Simulation summary

Task: estimate the r²SCAN+rVV10 result for Fm-3m SrO(100) on I-4 Cu2ZnSnS4(001), fit 2.
Answer: work of separation W_sep 1.17 J m⁻² and minimum atom–atom distance between film and substrate 1.91 Å

Task: estimate the r²SCAN+rVV10 with HSE06 band edges result for I4/mmm In(101) on P63/mmc SrCuAs(0001) (remark: this method failed a lab check: a barrier's change between two metals on one substrate).
Answer: barrier height ΦBn 0.660 eV and barrier height ΦBp -0.135 eV